DFT results

According to PBEsol, orthorhombic GaPdSc (Pnma, orthorhombic) has a Debye temperature from elastic constants of 296.5 K. At the HSE06 level, Zr2FeSi2 (C2/m) shows a Debye temperature from elastic constants of 564.0 K. At the r2SCAN level, tetragonal BaCa₂OP₂Sr (No. 107) shows a Debye temperature from elastic constants of 368.9 K. At the PET-OMat-S (machine-learned potential) level, RhCu5 (Amm2) shows a Debye temperature from elastic constants of 333.9 K. According to optB88-vdW, L21 AlCo$_2$Mn has a Debye temperature from elastic constants of 549.2 K. At the GAM level, trigonal Zn$_4$STe$_3$ (P3m1, trigonal) shows a Debye temperature from elastic constants of 222.2 K. At the PBEsol level, tetragonal CuRb$_2$Cl$_3$ (I4/mmm, tetragonal) shows a Debye temperature from elastic constants of 157.7 K. According to PBEsol, Sr2SH2 (I4/mmm) has a Debye temperature from elastic constants of 314.9 K.